Computed values

Crystal; Space group; Method; H adsorption energy (r2SCAN) [eV]; S adsorption energy (r2SCAN) [eV]; Hydrogen adsorption energy minus sulfur adsorption energy with the r2SCAN meta-GGA functional [eV]
(11-22)-oriented Bi1 Pd1 surface; P63/mmc; DFT-r2SCAN; 0.12; -0.28; 0.40